vdW-DF3-opt2 predicts that BaYCu2Ga2 (#164) (+2.4% uniaxial deformation along [1-100]) has a near-Fermi-level density of states (DOS, window half-width ≈ 0.2 eV) of 0.701 states/eV per atom.
PBEsol predicts that LuPt2Ni (P4/mmm) has a near-Fermi-level density of states (DOS, window half-width ≈ 0.2 eV) of 0.771 states/eV per atom, an average v_F of 3.070 10⁵ m/s, a spin polarisation in the vicinity of the Fermi level of -32.78 %, a Voigt–Reuss–Hill shear modulus of 87.72 GPa, a Young's modulus (Voigt–Reuss–Hill average) of 228.2 GPa and a C11 of 271.4 GPa.
vdW-DF2 predicts that YAu4Ag2 (#139) (+2% biaxial strain in (001), no Poisson relaxation) has a near-Fermi-level density of states (DOS, window half-width ≈ 0.2 eV) of 0.489 states/eV per atom.
LDA predicts that FeB-type ZrGe (2 GPa) has a near-Fermi-level density of states (DOS, window half-width ≈ 0.2 eV) of 0.247 states/eV per atom.
MS-PBEl gives ScTa2Al4 (I4/mmm) (on the lattice of ScTa2Ga4) a near-Fermi-level density of states (DOS, window half-width ≈ 0.2 eV) of 0.372 states/eV per atom.
PBEsol gives IrCu2Ni (#139) ((100) biaxial strain, ε = -2.4%) a near-Fermi-level density of states (DOS, window half-width ≈ 0.2 eV) of 1.499 states/eV per atom, an average v_F of 1.885 10⁵ m/s, a spin polarisation in the vicinity of the Fermi level of -31.70 %, a maximum site-projected spin moment of 0.358 Bohr magnetons, an E_strain of 7.407 meV/atom and an avg. in-plane stress (+ = tension) of -4.557 GPa.
HSE06 predicts that NiRh7Pd2 (C2) (+0.8% biaxial strain in the (001) plane) has a near-Fermi-level density of states (DOS, window half-width ≈ 0.2 eV) of 0.564 states/eV per atom, a spin polarisation in the vicinity of the Fermi level of -55.68 % and a maximum site-projected spin moment of 1.454 Bohr magnetons.
r2SCAN predicts that Ti2TaAl3 (#65) (-2.4% uniaxial deformation along [100]) has a near-Fermi-level density of states (DOS, window half-width ≈ 0.2 eV) of 0.612 states/eV per atom, an E_strain of 3.685 meV/atom and a tension-positive uniaxial stress of -2.684 GPa.
Experimentally, Fe3Si (Fm-3m) has an ordered moment of 2.23 μB (DO3, for Fe, D site, 8 nearest Fe neighbours, neutron diffraction). HSEsol predicts that D03 Fe3Si has a near-Fermi-level density of states (DOS, window half-width ≈ 0.2 eV) of 0.625 states/eV per atom, a spin polarisation in the vicinity of the Fermi level of -62.13 % and a maximum site-projected spin moment of 2.879 Bohr magnetons.
PBEsol predicts that Pd3Co2In2 (C2/m) (-1.5% biaxial strain in the (100) plane) (remark: doubtful: the average over energy may be far from the value at the Fermi level itself, and can even change the other way) has a near-Fermi-level density of states (DOS, window half-width ≈ 0.2 eV) of 0.859 states/eV per atom.
rMS-RPBEl gives Ag4InSnSb2 (#115) a near-Fermi-level density of states (DOS, window half-width ≈ 0.2 eV) of 0.353 states/eV per atom.
WC predicts that Y3CoAl3Si2 (#189) (strained +4.5% in shear between [0001] and [1-100]) has a near-Fermi-level density of states (DOS, window half-width ≈ 0.2 eV) of 0.291 states/eV per atom.
HSE06 predicts that ordered Sr0.5Ca0.5MgAg2 (#25) (+2.4% biaxial strain in (010), no Poisson relaxation) has a near-Fermi-level density of states (DOS, window half-width ≈ 0.2 eV) of 0.408 states/eV per atom.
MS1 gives TiCrNb2C4 (C2/m) a near-Fermi-level density of states (DOS, window half-width ≈ 0.2 eV) of 0.252 states/eV per atom, a spin polarisation in the vicinity of the Fermi level of -16.56 % and a maximum site-projected spin moment of 2.195 Bohr magnetons.
HSE06 gives Fe6AlGe (#187) (AFM, alternating (0001) planes) a near-Fermi-level density of states (DOS, window half-width ≈ 0.2 eV) of 0.354 states/eV per atom, a spin polarisation in the vicinity of the Fermi level of 22.13 % and a maximum site-projected spin moment of 2.931 Bohr magnetons.
r2SCAN predicts that Ru6CoIr (#200) has a near-Fermi-level density of states (DOS, window half-width ≈ 0.2 eV) of 1.092 states/eV per atom, a spin polarisation in the vicinity of the Fermi level of -11.62 % and a maximum site-projected spin moment of 1.804 Bohr magnetons.
r2SCAN gives PdNi2Sn (P4/mmm) a near-Fermi-level density of states (DOS, window half-width ≈ 0.2 eV) of 0.592 states/eV per atom, an average v_F of 1.722 10⁵ m/s, a Voigt–Reuss–Hill shear modulus of 75.75 GPa, a Young's modulus (Voigt–Reuss–Hill average) of 199.2 GPa, a C11 of 259.8 GPa and a C12 of 143.0 GPa.
PBEsol gives RuCuAl3 (#107) (strained +2.25% in shear between [110] and [001]) a near-Fermi-level density of states (DOS, window half-width ≈ 0.2 eV) of 0.265 states/eV per atom, an E_strain of 2.245 meV/atom and a shear stress component of 2.368 GPa.
PBEsol gives V3SnGe5 (#5) a near-Fermi-level density of states (DOS, window half-width ≈ 0.2 eV) of 0.649 states/eV per atom.
PBEsol gives Mn2Fe3In4 (#164) (12 GPa) a near-Fermi-level density of states (DOS, window half-width ≈ 0.2 eV) of 0.633 states/eV per atom, a spin polarisation in the vicinity of the Fermi level of -19.17 % and a maximum site-projected spin moment of 2.888 Bohr magnetons.
LDA gives SnCdSSe (Pm) a near-Fermi-level density of states (DOS, window half-width ≈ 0.2 eV) of 0.098 states/eV per atom.
r2SCAN+rVV10 predicts that Hf4TiAl3 (#69) has a near-Fermi-level density of states (DOS, window half-width ≈ 0.2 eV) of 0.940 states/eV per atom.
r2SCAN gives CsGaCl3 (#221) a near-Fermi-level density of states (DOS, window half-width ≈ 0.2 eV) of 0.166 states/eV per atom.
rev-vdW-DF2 gives CrB (Cmcm) (+4.5% shear strain between [001] and [100]) a near-Fermi-level density of states (DOS, window half-width ≈ 0.2 eV) of 0.674 states/eV per atom and an average v_F of 3.332 10⁵ m/s.
PBEsol+SOC gives Hf2FeCd (#123) a near-Fermi-level density of states (DOS, window half-width ≈ 0.2 eV) of 1.016 states/eV per atom.
PBEsol predicts that ordered LaNiSn0.5Si0.5As (#99) has a near-Fermi-level density of states (DOS, window half-width ≈ 0.2 eV) of 0.615 states/eV per atom, a Voigt–Reuss–Hill shear modulus of 29.22 GPa, a Young's modulus (Voigt–Reuss–Hill average) of 78.08 GPa, a C11 of 131.6 GPa, a C12 of 62.70 GPa and a C13 of 51.15 GPa.
r2SCAN gives CuNiO2 (#15) a near-Fermi-level density of states (DOS, window half-width ≈ 0.2 eV) of 0.323 states/eV per atom, a spin polarisation in the vicinity of the Fermi level of 95.81 % and a maximum site-projected spin moment of 1.049 Bohr magnetons.
r2SCAN gives Zr4N5 (C2/m) a near-Fermi-level density of states (DOS, window half-width ≈ 0.2 eV) of 0.211 states/eV per atom.
r2SCAN-L gives YbPd3B2 (P6/mmm) a near-Fermi-level density of states (DOS, window half-width ≈ 0.2 eV) of 0.393 states/eV per atom.
PBEsol predicts that Hf2MnCo3 (#166) ((0001) biaxial strain, ε = -1%) has a near-Fermi-level density of states (DOS, window half-width ≈ 0.2 eV) of 1.147 states/eV per atom, a spin polarisation in the vicinity of the Fermi level of 6.54 %, a maximum site-projected spin moment of 1.762 Bohr magnetons, an orbital part of the moment on the most strongly magnetic element of -0.001 Bohr magnetons, an E_strain of 2.915 meV/atom and an avg. in-plane stress (+ = tension) of -3.527 GPa.
PBEsol+SOC gives UIrGa5 (P4/mmm) (+1% uniaxial strain along [100]) a near-Fermi-level density of states (DOS, window half-width ≈ 0.2 eV) of 0.667 states/eV per atom.
PBEsol gives LuIrAl (#189) (-3.6% biaxial strain in (0001), no Poisson relaxation) a near-Fermi-level density of states (DOS, window half-width ≈ 0.2 eV) of 0.634 states/eV per atom, an E_strain of 45.87 meV/atom and an avg. in-plane stress (+ = tension) of -12.18 GPa.